crystal; space group; system; theory; DOS within ~0.4 eV of EF [states/eV per atom]
Y3FeAl3Sn2; P-62m; neutral Al vacancy, 27-atom cell; HSE06; 0.255
Ba1 Ga2 Ni1; P2₁/m; -; GGA-PBEsol; 0.591